First-principles data

DFT-r2SCAN gives Ga<sub>3</sub>Cu<sub>8</sub>La<sub>3</sub> [C2/m, No. 12] a resistivity times mean free path along worst axis of 24.4 ×10⁻¹⁶ Ω m².